Within r²SCAN with HSE06 band edges, Zr replacing Li in ferroelectric lithium metaniobate in R3c (at the chemical-potential limit giving the lowest formation energy, Δμ(Zr) = -4.13 eV, Δμ(Li) = -2.02 eV (elemental references)) (remark: not checked against measurements) is found to have a defect formation energy at the valence band maximum (q = +3) of -10.92 eV and a defect formation energy at mid-gap of -3.37 eV.
Within HSE, P in an interstitial position in ordered PbZr0.5Ti0.5O3 in R3m (chemical potentials referenced to the elemental phases) (remark: a lower state may be missing; the guest may have taken a host atom's site; not checked against measurements) is found to have a defect formation energy at the valence band maximum (q = -3) of 12.52 eV.
Si replacing Y in YAl3N4 in Cm (alloy with ordered site occupancies, growth conditions best suited to forming the defect, μ_Si − μ_Si(elemental) = -0.15 eV, μ_Y − μ_Y(elemental) = -1.69 eV) was studied in r²SCAN with HSE06 band edges (remark: the host itself is unstable; the chemical potentials are unsure; not checked against measurements), where its defect formation energy at the valence band maximum (q = +1) equals -4.93 eV and its defect formation energy at mid-gap equals -3.08 eV.
Within r²SCAN+rVV10 with HSE06 band edges, Ga replacing As in alpha-arsenic(III) telluride in C2/m (Wyckoff position 4i, 6-fold coordinated by Te at 2.88 Å on average, chemical potentials chosen to minimize the formation energy, μ_Ga = -0.98 eV and μ_As = 0 eV referenced to the elements) (remark: not checked against measurements) is found to have a defect formation energy at the valence band maximum (q = 0) of 0.56 eV, a defect formation energy at the valence band maximum (q = -2) of 2.20 eV and a defect formation energy at mid-gap of 0.56 eV.
W replacing Ga in cubic gallium monoarsenide (at the chemical-potential limit giving the lowest formation energy, Δμ(W) = 0 eV, Δμ(Ga) = -0.75 eV (elemental references)) was studied in r²SCAN with HSE06 band edges (remark: the defect may not keep this charge in a larger cell; not checked against measurements), where its defect formation energy at the valence band maximum (q = -2) equals 5.94 eV.
Pt in an interstitial position in rutile titanium(IV) oxide (optimal growth conditions for doping, Pt at 0 eV on a chemical-potential scale where the pure element is 0) was studied in r²SCAN with HSE06 band edges (remark: a lower state may be missing; not checked against measurements), where its defect formation energy at the valence band maximum (q = +4) equals -5.06 eV, its defect formation energy at the valence band maximum (q = +3) equals -2.57 eV and its defect formation energy at the valence band maximum (q = +2) equals -0.47 eV.
Within r²SCAN with HSE06 band edges, Mg replacing Ta in LiNbO3-type lithium metatantalate (at the chemical-potential limit giving the lowest formation energy, Δμ(Mg) = -4.89 eV, Δμ(Ta) = -8.51 eV (elemental references)) (remark: not checked against measurements) is found to have a defect formation energy at the valence band maximum (q = +3) of 1.75 eV, a defect formation energy at the valence band maximum (q = +2) of 2.75 eV, a defect formation energy at the valence band maximum (q = +1) of 3.61 eV, a defect formation energy at the valence band maximum (q = 0) of 4.81 eV, a defect formation energy at the valence band maximum (q = -3) of 9.44 eV and a defect formation energy at mid-gap of 1.28 eV.
Interstitial Si in In3AlAs4 in P-43m (an ordered alloy, with the pure elements as reservoirs) was studied in HSE (remark: a lower state may be missing; the guest may have taken a host atom's site; not checked against measurements), where its defect formation energy at the valence band maximum (q = +4) equals 1.26 eV.